First-principles data

Within r2SCAN meta-GGA, cubic Hg₄Ge₂₃ (space group #223) is found to have a shear modulus μ of 48 GPa and a modulus of elasticity in tension of 115 GPa.
Within r²SCAN+rVV10, monoclinic K₂GeSe₃ (space group #14) is found to have a shear modulus μ of 6 GPa and a modulus of elasticity in tension of 15 GPa.